Computed values

barium metasilicate (BaSiO₃) (space group #166), p-type transport
functional: r²SCAN + spin-orbit coupling
maximum PF/τ at room temperature: 5.1 ×10¹⁰ W/(m K² s)
maximum PF/τ at 600 K: 11 ×10¹⁰ W/(m K² s)
maximum PF/τ at 900 K: 16 ×10¹⁰ W/(m K² s)